At the r²SCAN level, nitrogen incorporated in place of oxygen in an amorphous oxide of In, Ga and Zn in the atomic ratio 10:1:1 (at an O site originally bonded to Zn at 1.97 Å, In at 2.13 Å, Ga at 2.15 Å, In at 2.21 Å, Fermi level at the conduction band minimum, against ½N2 and ½O2) (remark: a learned potential made the glass; not checked against measurements, and a related check on crystals missed; a single hole may be bound too weakly; one site in one model) shows a formation energy in charge state 0 of 4.54 eV.
According to r²SCAN+rVV10//rev-vdW-DF2, SiHF₂ adsorbate on the silicon-terminated (112) face of tetragonal-phase MoSi₂ (remark: the same calculation in rev-vdW-DF2 missed its lab check; some starts fell apart, so it may be short-lived) has a formation energy (gas-phase references: HF, SiH₄, H₂) of -3.42 eV.
According to r²SCAN+rVV10//rev-vdW-DF2, Ru(EtCp) adsorbed on Ru(0001) (remark: the same calculation in rev-vdW-DF2 missed its lab check) has an E_f [reference phases: Ru(s), CH₄(g), H₂(g)] of 6.50 eV.
According to optB88-vdW//rev-vdW-DF2, surface-bound PF₂ on PtSi (011) in the b < a < c axis setting, Si-terminated (remark: the same calculation in rev-vdW-DF2 missed its lab check) has a formation energy (gas-phase references: HF, PH₃, H₂) of -1.39 eV.